Compound & Space group & Method & Result \\
\hline
(112)-oriented orthorhombic Fe$_3$Ga$_2$Mn$_3$ surface & Pmmm, No. 47 & r2SCAN & r2SCAN-calculated hydrogen adsorption energy ΔE_H -0.98 eV; E$_{ads}$ of CO (r2SCAN) -1.88 eV; r²SCAN adsorption energy difference ΔE_H − ΔE_CO 0.90 eV \\
(3-1-21)-oriented rhombohedral Ru$_6$Ti$_7$W surface & R-3, No. 148 & r2SCAN & specific surface energy 3.02 J/m² \\
rhombohedral CCaY$_2$ & R-3m, No. 166 & r2SCAN & shear modulus μ 18 GPa; modulus of elasticity 47 GPa \\
monoclinic B$_{24}$Ba$_{70}$K$_3$O$_{72}$P$_{23}$ & C2/m, No. 12 & r2SCAN & magnetization M 0.00 μB per atom \\